First-principles data

Within r²SCAN on r²SCAN+rVV10 geometries, 2H-WSe2 (P63/mmc) with Nb on 3.12% of the W sites (5.0×10²⁰ cm⁻³) (bulk layered crystal, periodic array of neutral dopants, at the undoped r2SCAN+rVV10 lattice, no spin-orbit coupling) (remark: not checked against measurements; the sampled k-points may miss some valleys) is found to have an ε_v − ε_F for the undoped host with a jellium background at matched hole concentration of 0.257 eV.

Ge (Fd-3m) substitutionally doped with 1.4×10²¹ cm⁻³ Tl (3.12 at.%) (periodically repeated neutral dopants, lattice constants fixed at the undoped r2SCAN values, no SOC, L-point conduction band edge) was studied in TASK on r²SCAN geometries (remark: not checked against measurements), where its ε_v − ε_F for the undoped host with a jellium background at matched hole concentration equals 0.540 eV.

Within TASK on r²SCAN geometries, InP (F-43m) with Ge on 3.12% of the P sites (6.1×10²⁰ cm⁻³) (periodic array of neutral dopants, at the undoped r2SCAN+rVV10 lattice, no spin-orbit coupling) (remark: not checked against measurements) is found to have an ε_v − ε_F for the undoped host with a jellium background at matched hole concentration of 0.182 eV.

2H-WS2 (P63/mmc) with Nb on 2% of the W sites (3.7×10²⁰ cm⁻³) (bulk layered crystal, periodic array of neutral dopants, at the undoped r2SCAN+rVV10 lattice, no spin-orbit coupling) was studied in TASK on r²SCAN+rVV10 geometries (remark: not checked against measurements), where its Fermi level position below the VBM in a rigid-band model of the undoped host with the same number of holes equals 0.280 eV and its g(E_F) of the undoped host in the rigid-band model at equal hole concentration equals 2e+21 per eV per cm³.

Within r2SCAN, GaN (P63mc) with Be on 2.78% of the Ga sites (1.2×10²¹ cm⁻³) (periodic array of neutral dopants, at the undoped r2SCAN lattice, no spin-orbit coupling) (remark: not checked against measurements) is found to have an E_V − E_F of 0.150 eV and a Fermi level position below the conduction band minimum of 2.489 eV.

cadmium-doped GaAs (F-43m) with a dopant concentration of 3.4×10²⁰ atoms/cm³ (1.56% of the gallium replaced) (periodic neutral impurities, r2SCAN lattice of the undoped host, spin-orbit coupling neglected) was studied in r2SCAN (remark: not checked against measurements), where its ε_v − ε_F for the undoped host with a jellium background at matched hole concentration equals 0.143 eV.

2H-MoTe2 (P63/mmc) with Nb on 12.5% of the Mo sites (1.6×10²¹ cm⁻³) (bulk layered crystal, periodic array of neutral dopants, at the undoped r2SCAN+rVV10 lattice, no spin-orbit coupling) was studied in TASK on r²SCAN+rVV10 geometries (remark: not checked against measurements; the sampled k-points may miss some valleys), where its ε_v − ε_F for the undoped host with a jellium background at matched hole concentration equals 0.234 eV.

Fd-3m Ge_(1−x)B_x with x = 1.56% (6.8×10²⁰ substitutional B atoms per cm³) (periodically repeated neutral dopants, lattice constants fixed at the undoped r2SCAN values, no SOC, L-point conduction band edge) was studied in TASK on r²SCAN geometries (remark: not checked against measurements), where its ε_v − ε_F for the undoped host with a jellium background at matched hole concentration equals 0.360 eV.

Within r2SCAN, Si (Fd-3m) substitutionally doped with 1.5×10²¹ cm⁻³ B (3.12 at.%) (periodic neutral impurities, r2SCAN lattice of the undoped host, spin-orbit coupling neglected) (remark: not checked against measurements) is found to have a Fermi level position below the VBM in a rigid-band model of the undoped host with the same number of holes of 0.396 eV and a g(E_F) of the undoped host in the rigid-band model at equal hole concentration of 6.3e+21 per eV per cm³.

Within TASK on r²SCAN geometries, InP (space group F-43m) doped with Be to 1.2×10²¹ cm⁻³ (6.25% substitution of In) (neutral dopants in a periodic supercell, lattice constants fixed at the undoped r2SCAN+rVV10 values, without SOC) (remark: not checked against measurements) is found to have an E_V − E_F of 0.274 eV and a Fermi level position below the conduction band minimum of 2.093 eV.

InP (F-43m) with Mg on 1.56% of the In sites (3.1×10²⁰ cm⁻³) (periodic array of neutral dopants, at the undoped r2SCAN+rVV10 lattice, no spin-orbit coupling) was studied in LAK on r²SCAN geometries (remark: not checked against measurements), where its ε_v − ε_F for the undoped host with a jellium background at matched hole concentration equals 0.105 eV.

Within LAK on r²SCAN geometries, 3C-SiC (F-43m) with Ga on 3.12% of the Si sites (1.5×10²¹ cm⁻³) (periodic array of neutral dopants, at the undoped r2SCAN lattice, no spin-orbit coupling) (remark: not checked against measurements) is found to have a Fermi level position below the VBM in a rigid-band model of the undoped host with the same number of holes of 0.163 eV and a g(E_F) of the undoped host in the rigid-band model at equal hole concentration of 1.3e+22 per eV per cm³.

Within LAK on r²SCAN geometries, indium-doped SiGe (F-43m) with a dopant concentration of 8.7×10²⁰ atoms/cm³ (3.7% of the silicon replaced) (ordered alloy, periodic dopants in charge state q = 0, undoped lattice parameters from r2SCAN, w/o SOC) (remark: not checked against measurements; the Fermi level is uncertain) is found to have an E_V − E_F of 0.310 eV and a Fermi level position below the conduction band minimum of 1.197 eV.

Ge (Fd-3m) substitutionally doped with 1.4×10²¹ cm⁻³ B (3.12 at.%) (periodically repeated neutral dopants, lattice constants fixed at the undoped r2SCAN values, no SOC, L-point conduction band edge) was studied in LAK on r²SCAN geometries (remark: not checked against measurements), where its Fermi level position below the VBM in a rigid-band model of the undoped host with the same number of holes equals 0.486 eV and its g(E_F) of the undoped host in the rigid-band model at equal hole concentration equals 4.9e+21 per eV per cm³.

hexagonal GaN (P63mc) in which Zn substitutes for 1.39% of the Ga (dopant concentration 6.1×10²⁰ cm⁻³) (periodic neutral impurities, r2SCAN lattice of the undoped host, spin-orbit coupling neglected) was studied in LAK on r²SCAN geometries (remark: not checked against measurements), where its E_V − E_F equals 0.072 eV and its Fermi level position below the conduction band minimum equals 2.705 eV.

Within r²SCAN on r²SCAN+rVV10 geometries, 2H-MoS2 (P63/mmc) with a substitutional Ta_Mo density of 7.7×10²⁰ cm⁻³ (4.17% of the Mo sublattice) (layered crystal in bulk form, neutral dopant superlattice, r2SCAN+rVV10 cell parameters of the undoped host, SOC excluded) (remark: not checked against measurements) is found to have a Fermi level position below the VBM in a rigid-band model of the undoped host with the same number of holes of 0.382 eV and a g(E_F) of the undoped host in the rigid-band model at equal hole concentration of 3.4e+21 per eV per cm³.